Simulation summary

crystal	symmetry	system	functional	remark	result
RuTa$_4$(110) surface	I4/m, no. 87	10.2 Å film	r²SCAN+D3(BJ)-ATM	-	surface energy per unit area 3.62 J/m²
InMg$_2$Ba$_6$(010) surface	Fmmm, no. 69	14.9 Å film	r²SCAN+SOC	doubtful: it includes the strain energy of another functional's geometry	surface energy per unit area 0.25 J/m²
Pt$_4$CoFe$_3$	P4/mmm, no. 123	-	r2SCAN	-	volume 13.8 Å3/atom
NbAlBaO$_5$	C2/c, no. 15	-	SevenNet-0 (machine-learned potential)	-	formation energy -2.89 eV/atom